Calculated properties

1. second transition state in the aqueous oxidation of the Si-Ge bond of Si(OH)-Ge at a corner of a ten-atom cage cut from silicon and capped with H, as on a (111) face, with Si elsewhere (a cluster model of SiGe) by H2O2, 3 further explicit waters, etchant at 1 mol/L, multistep oxidation; at this point: H transfer: B3LYP-D4/C-PCM Si–Ge distance to the leaving group 2.622 Å, imaginary frequency (absolute value) 566 1/cm